Calculated properties

tetragonal Zn<sub>7</sub>S<sub>5</sub>Se<sub>2</sub> (#119) by PBEsol+D3 => orientationally averaged effective hole mass (harmonic average) 0.372 m_e
monoclinic BiSb<sub>3</sub>Se<sub>4</sub>Te<sub>2</sub> (#6), biaxially strained by -3% in the (001) plane by PBE+D3 => orientationally averaged effective hole mass (harmonic average) 0.184 m_e, strain energy per atom 13.62 meV atom⁻¹, average in-plane stress (tensile positive) -2.444 GPa
trigonal HgTe (#154) by PBE+D3(BJ)-ATM+SOC => orientationally averaged effective hole mass (harmonic average) 0.923 m_e [experiment: HgTe (F-43m): hole mass 0.5 m_e (density-of-states)]
Hf3Zr3N4O6 (Cm) by r²SCAN (remark: doubtful) => orientationally averaged effective hole mass (harmonic average) 1.503 m_e
ordered GaSe<sub>0.25</sub>S<sub>0.75</sub>, free-standing 2D crystal, uniaxial strain of +1.6% in the sheet plane, transverse to the shortest primitive vector by r²SCAN (remark: doubtful) => orientationally averaged effective hole mass (harmonic average) 2.457 m_e
rhombohedral BiScSe<sub>2</sub>Te (#160) by PBE+D3(BJ) => orientationally averaged effective hole mass (harmonic average) 0.418 m_e
tetragonal YSc<sub>2</sub>AlN<sub>4</sub> (#139) by vdW-DF => orientationally averaged effective hole mass (harmonic average) 0.384 m_e
tetragonal CsN<sub>3</sub> (#123) by r²SCAN => orientationally averaged effective hole mass (harmonic average) 2.094 m_e
gamma-Li3AsO4 (Pnma) by mBJ (remark: doubtful) => orientationally averaged effective hole mass (harmonic average) 4.828 m_e
In<sub>6</sub>Se<sub>5</sub>S, free-standing 2D crystal by r²SCAN (remark: doubtful) => orientationally averaged effective hole mass (harmonic average) 6.219 m_e
rhombohedral Li<sub>4</sub>PCl (#166), biaxially strained by -1% in the (0001) plane by GGA-PBEsol (remark: doubtful) => orientationally averaged effective hole mass (harmonic average) 0.459 m_e
Cs2RbTaS8 (I-42m) by LDA => orientationally averaged effective hole mass (harmonic average) 1.381 m_e, isotropic shear modulus μ (Hill approximation) 10.89 GPa, VRH Young's modulus 28.41 GPa, single-crystal elastic constant C11 48.52 GPa, single-crystal elastic constant C12 19.17 GPa
rhombohedral TlYS<sub>2</sub> (#166) by RPBE => orientationally averaged effective hole mass (harmonic average) 0.384 m_e
rhombohedral TiSi<sub>6</sub>C<sub>7</sub> (#160) by GGA-PBEsol => orientationally averaged effective hole mass (harmonic average) 0.813 m_e
trigonal Cd<sub>5</sub>HgZn<sub>2</sub>Se<sub>8</sub> (#156), [0001] axis strained uniaxially by -2% by GGA-PBE (remark: doubtful: the gap is so narrow that the bands may be inverted) => orientationally averaged effective hole mass (harmonic average) 0.124 m_e
HfMoO5 (Pmn21) by GGA-PBE (remark: doubtful) => orientationally averaged effective hole mass (harmonic average) 5.334 m_e
hexagonal ordered W<sub>0.25</sub>Mo<sub>0.75</sub>Te<sub>2</sub> (#187) by rVV10 (remark: doubtful) => orientationally averaged effective hole mass (harmonic average) 1.596 m_e
orthorhombic CaCO<sub>3</sub> (#62), biaxially strained by +1% in the (010) plane by GGA-PBE (remark: doubtful) => orientationally averaged effective hole mass (harmonic average) 2.907 m_e
minrecordite (CaZnC<sub>2</sub>O<sub>6</sub>) by GGA-PBEsol => orientationally averaged effective hole mass (harmonic average) 2.176 m_e
PbGeSi2O8 (P3m1) by GGA-PBE => orientationally averaged effective hole mass (harmonic average) 2.717 m_e
orthorhombic Zr<sub>3</sub>Sn<sub>3</sub>N<sub>8</sub> (#44) by optB88-vdW => orientationally averaged effective hole mass (harmonic average) 0.725 m_e
cubic TiRuTe (#216), biaxially strained by +1.5% in the (111) plane by rSCAN => orientationally averaged effective hole mass (harmonic average) 0.528 m_e, strain energy per atom 6.262 meV atom⁻¹, average in-plane stress (tensile positive) 3.428 GPa
BaSrHf2O6 (P4/mmm) by LDA (remark: doubtful) => orientationally averaged effective hole mass (harmonic average) 1.185 m_e
hexagonal Rb<sub>5</sub>CuSe<sub>3</sub> (#189), +3% biaxial strain in (11-20), no Poisson relaxation by r²SCAN (remark: doubtful) => orientationally averaged effective hole mass (harmonic average) 3.130 m_e